* NiAg2Cu2Ir2 (P1), P1 order with 68% unlike pairs: r2SCAN density 13.46 g/cm³, mean distance to the nearest neighbour 2.591 Å, lattice constant a 4.753 Å, lattice constant b 7.063 Å, lattice constant c 7.095 Å
* Pd₈Pt₂Mn (C2/m, #12), spins alternating (010) planes: PBEsol density 13.48 g/cm³, mean distance to the nearest neighbour 2.706 Å
* MgPbSSe (Cm, #8): PBEsol density 6.186 g/cm³, mean distance to the nearest neighbour 2.725 Å, lattice constant a 13.21 Å, lattice constant b 4.000 Å, lattice constant c 7.096 Å, β of the conventional cell 101.1 °
* Ag3Sn4 (R-3m): PBEsol density 8.528 g/cm³, mean distance to the nearest neighbour 2.910 Å, lattice constant a 3.283 Å, lattice constant c 49.98 Å, mean distance from the Sn site to its 12 nearest neighbours 3.219 Å